When CdAl₂ [Fm3̄m] is calculated with PET-OMat-S (machine-learned potential), the Hill-averaged shear modulus G_H is 5.16 GPa, the Young's modulus E in the Hill approximation is 15.01 GPa, the elastic tensor component C11 is 57.98 GPa, the elastic tensor component C12 is 55.86 GPa, the elastic tensor component C44 is 12.56 GPa and the VRH Poisson's ratio is 0.456. When Cs2AgCl [Cmcm] is calculated with PET-MAD-S 1.6 (machine-learned potential), the Hill-averaged shear modulus G_H is 7.23 GPa, the Young's modulus E in the Hill approximation is 18.27 GPa, the VRH Poisson's ratio is 0.264, the longitudinal sound speed in the polycrystalline material is 2.405 km/s, the transverse acoustic velocity v_T in polycrystalline form is 1.362 km/s and the Debye temperature from elastic constants is 128.1 K.